Computed values

r²SCAN run on ordered LiIn0.5Al0.5Ge (P-4m2, no. 115) finished: bulk modulus = 56 GPa
r2SCAN+U run on Ni2TiO4 (Fd-3m) finished: bulk modulus = 196 GPa
r²SCAN run on C2Cr4GaLi (Pmma, no. 51) finished: bulk modulus = 111 GPa
r2SCAN+rVV10 run on CoIn2Te4 (P-3m1, no. 164) finished: bulk modulus = 30 GPa
r²SCAN run on Rb2KZrSeIF4 (I4mm) finished: bulk modulus = 21 GPa
r²SCAN run on GaIrScZn (Pmn21, no. 31) finished: bulk modulus = 140 GPa
r²SCAN run on Cu3SSe3Ta (R3m, no. 160) finished: bulk modulus = 39 GPa
r2SCAN+U+rVV10 run on Na2O9S2V (Cc, no. 9) finished: bulk modulus = 27 GPa